First-principles data

Task: estimate the r²SCAN ΔSCF on r²SCAN+rVV10 geometries result for a surface Hf atom (bonded to 4 O and 2 F, and to P of the adsorbate; 1.0 Å below the adsorbate-free surface's top heavy atom) beside intact adsorbed PH3 on fluorinated m-HfO2(001) with 7.6 bridging F/nm² (coverage 0.95 per nm²) (remark: its lab check passed, but had no case like this; one of several forms of this termination; the surface is metastable, as it has a lower form; less sure for a transition metal in a compound).
Answer: Hf 4f7/2 CLS relative to the substrate component 0.01 eV, initial-state Hf 4f7/2 chemical shift referenced to the substrate signal -0.20 eV and core-hole screening contribution to the Hf 4f7/2 BE shift relative to the substrate signal 0.21 eV